## Wulff-shaped particle of brookite (Pbca) TiO2, with water at a chemical potential of -1.5 eV from a free molecule's energy at 0 K, from bulk and surface energies alone
r2SCAN+rVV10 results
remark: this method missed its lab check; probably wrong, as the bulk phases come out in the wrong order
equivalent sphere diameter above which it is more stable than the rutile (P42/mnm) phase (at that phase's density): 7.2 nm